| compound | symmetry | case | experimental value | theory | remark | result |
|---|---|---|---|---|---|---|
| CaLaAuGa | P42/mmc | - | - | r²SCAN | - | density 7.210 g cm⁻³; mean nearest-neighbour distance 3.220 Å |
| PdAu2Sn4 | R-3m | - | - | r²SCAN | - | density 10.04 g cm⁻³; mean nearest-neighbour distance 2.770 Å; cell length a 4.438 Å; lattice constant c 28.36 Å; ⟨d⟩ from the Au site to its 8 NNs 2.876 Å |
| Au15AgSn4 | P4/mmm | - | - | GGA-PBEsol | - | density 16.16 g cm⁻³; mean nearest-neighbour distance 2.931 Å; cell length a 4.198 Å; lattice constant c 20.63 Å; ⟨d⟩ from the Au site to its 12 NNs 2.952 Å |
| Pd5Ag2Sb | I4/mmm | - | - | GGA-PBEsol | - | density 11.53 g cm⁻³; mean nearest-neighbour distance 2.763 Å; cell length a 4.077 Å; lattice constant c 15.08 Å; ⟨d⟩ from the Ag site to its 12 NNs 2.827 Å |
| Pd3NiSn2Sb6 | R-3 | - | - | r²SCAN | - | density 8.228 g cm⁻³; mean nearest-neighbour distance 2.634 Å; cell length a 9.183 Å; lattice constant c 11.16 Å; ⟨d⟩ from the Ni site to its 6 NNs 2.599 Å |
| Ca2Al3Ga5 | Amm2 | - | - | r²SCAN | - | density 4.142 g cm⁻³; mean nearest-neighbour distance 2.705 Å; cell length a 6.172 Å; length of lattice vector b 6.171 Å; lattice constant c 10.73 Å |
| TaW4V4 | I4/mmm | - | - | r²SCAN | - | density 13.87 g cm⁻³; mean nearest-neighbour distance 2.650 Å; cell length a 9.308 Å; lattice constant c 3.096 Å; ⟨d⟩ from the V site to its 8 NNs 2.668 Å |
| Zr5Ga6 | Cmmm | - | - | r²SCAN | - | density 6.994 g cm⁻³; mean nearest-neighbour distance 2.619 Å; cell length a 3.872 Å; length of lattice vector b 27.69 Å; lattice constant c 3.873 Å; Zr-site bond distance averaged over the first neighbor shell 3.174 Å |
| In6Se5 | C2/m | - | - | GGA-PBEsol | - | density 6.411 g cm⁻³; mean nearest-neighbour distance 2.846 Å; cell length a 6.987 Å; length of lattice vector b 12.01 Å; lattice constant c 7.079 Å; conventional unit cell angle β 109.1 ° |
| Mg4ZnTe5 | R-3m | - | - | r²SCAN | - | density 5.164 g cm⁻³; mean nearest-neighbour distance 2.943 Å; cell length a 4.173 Å; lattice constant c 51.20 Å; ⟨d⟩ from the Te site to its 6 NNs 2.953 Å |
| Al2TiN3 | Cmmm | - | - | r²SCAN | - | density 4.537 g cm⁻³; mean nearest-neighbour distance 2.028 Å; cell length a 4.104 Å; length of lattice vector b 12.44 Å; lattice constant c 4.125 Å; ⟨d⟩ from the Al site to its 6 NNs 2.054 Å |
| ZrSn3O8 | Cm | - | - | r²SCAN | - | density 5.557 g cm⁻³; mean nearest-neighbour distance 1.994 Å; cell length a 13.07 Å; length of lattice vector b 3.976 Å; lattice constant c 6.916 Å; conventional unit cell angle β 106.9 ° |
| SbAlPAs | I41md | - | - | r²SCAN | - | density 5.198 g cm⁻³; mean nearest-neighbour distance 2.619 Å; cell length a 5.473 Å; lattice constant c 10.86 Å; ⟨d⟩ from the Sb site to its 6 NNs 2.773 Å |
| Rh4NiAgZn6 | I4/mmm | - | - | r²SCAN | - | density 10.01 g cm⁻³; mean nearest-neighbour distance 2.570 Å; cell length a 4.262 Å; lattice constant c 17.73 Å; ⟨d⟩ from the Ag site to its 8 NNs 2.616 Å |
| MnNi2Al3 | P4/mmm | - | - | GGA-PBEsol | not the ground state | density 5.833 g cm⁻³; mean nearest-neighbour distance 2.488 Å; cell length a 2.802 Å; lattice constant c 9.186 Å; ⟨d⟩ from the Ni site to its 8 NNs 2.474 Å |
| NaSbO3 | Cmcm | - | NaSbO3 (brizziite, R-3): density = 4.82 g/cm³ (specific gravity) | GGA-PBEsol | - | density 5.522 g cm⁻³; mean nearest-neighbour distance 2.065 Å; cell length a 7.675 Å; length of lattice vector b 7.759 Å; lattice constant c 7.787 Å; ⟨d⟩ from the Sb site to its 6 NNs 1.991 Å |
| FeCu7 | I4/mmm | - | - | GGA-PBEsol | - | density 9.138 g cm⁻³; mean nearest-neighbour distance 2.517 Å; cell length a 3.585 Å; lattice constant c 14.16 Å; ⟨d⟩ from the Cu site to its 12 NNs 2.524 Å |
| La2Au6Si | P-3m1 | - | - | r²SCAN | - | density 12.86 g cm⁻³; mean nearest-neighbour distance 2.710 Å; cell length a 6.336 Å; lattice constant c 5.528 Å; ⟨d⟩ from the Si site to its 6 NNs 2.581 Å |
| V2CrP6 | P6/mmm | - | - | GGA-PBEsol | - | density 5.054 g cm⁻³; mean nearest-neighbour distance 2.398 Å; cell length a 7.330 Å; lattice constant c 2.398 Å; ⟨d⟩ from the P site to its 3 NNs 2.413 Å |
| Cu3SO4F | P-43m | - | - | r²SCAN | - | density 5.104 g cm⁻³; mean nearest-neighbour distance 1.827 Å; cell length a 4.633 Å; ⟨d⟩ from the Cu site to its 6 NNs 2.263 Å |
| Ti8Fe6CoIr | I4/mmm | - | - | r²SCAN | doubtful | density 7.538 g cm⁻³; mean nearest-neighbour distance 2.567 Å; cell length a 4.222 Å; lattice constant c 23.95 Å; ⟨d⟩ from the Co site to its 14 NNs 2.790 Å |
| SnIn6Te10 | R-3m | - | - | r²SCAN+D3(BJ) | - | density 6.513 g cm⁻³; mean nearest-neighbour distance 2.944 Å; cell length a 4.275 Å; lattice constant c 100.7 Å; ⟨d⟩ from the In site to its 6 NNs 3.018 Å |
| Ti2V3Mo | R-3m | - | - | r²SCAN | - | density 6.258 g cm⁻³; mean nearest-neighbour distance 2.624 Å; cell length a 5.146 Å; lattice constant c 11.96 Å; ⟨d⟩ from the Mo site to its 6 NNs 2.486 Å |
| Mg2ZnAs2 | Ibam | - | - | r²SCAN | - | density 4.451 g cm⁻³; mean nearest-neighbour distance 2.589 Å; cell length a 6.478 Å; length of lattice vector b 10.99 Å; lattice constant c 5.531 Å; ⟨d⟩ from the As site to its 7 NNs 2.723 Å |
| SrHgIn3 | I4mm | - | - | r²SCAN | - | density 7.519 g cm⁻³; mean nearest-neighbour distance 2.989 Å; cell length a 4.709 Å; lattice constant c 12.60 Å; ⟨d⟩ from the Hg site to its 5 NNs 2.897 Å |
| ZrMn2 | Fd-3m | - | - | r²SCAN | - | density 7.462 g cm⁻³; mean nearest-neighbour distance 2.655 Å; cell length a 7.101 Å; ⟨d⟩ from the Zr site to its 16 NNs 2.977 Å |
| Hf8Cr | I4/mmm | - | - | GGA-PBEsol | - | density 13.48 g cm⁻³; mean nearest-neighbour distance 2.856 Å; cell length a 10.60 Å; lattice constant c 3.246 Å; Hf-site bond distance averaged over the first neighbor shell 3.114 Å |
| MgSc3N | Cmmm | - | - | r²SCAN | - | density 3.075 g cm⁻³; mean nearest-neighbour distance 2.404 Å; cell length a 6.489 Å; length of lattice vector b 12.88 Å; lattice constant c 4.476 Å; ⟨d⟩ from the N site to its 6 NNs 2.242 Å |
| YSc2GaN4 | Cm | - | - | r²SCAN | - | density 5.297 g cm⁻³; mean nearest-neighbour distance 2.165 Å; cell length a 10.55 Å; length of lattice vector b 3.196 Å; lattice constant c 5.718 Å; conventional unit cell angle β 97.89 ° |
| SrSnSb2O8 | C2/m | - | - | HSE | - | density 5.062 g cm⁻³; mean nearest-neighbour distance 1.937 Å; cell length a 8.408 Å; length of lattice vector b 5.905 Å; lattice constant c 7.642 Å; conventional unit cell angle β 92.21 ° |
| HfRu3C | Pm-3m | -0.8% equibiaxial strain in (110) | - | r²SCAN | - | density 12.39 g cm⁻³; mean nearest-neighbour distance 2.186 Å; shortest Hf–X distance (X in the first shell) 2.847 Å; d_max from Hf to its first coordination shell 2.886 Å; strain perpendicular to the (110) plane 0.556 % |
| Sn2Pb2SSe3 | P3m1 | - | - | HSE | - | density 5.549 g cm⁻³; mean nearest-neighbour distance 2.844 Å; cell length a 5.092 Å; lattice constant c 12.27 Å; ⟨d⟩ from the Sn site to its 4 NNs 2.904 Å |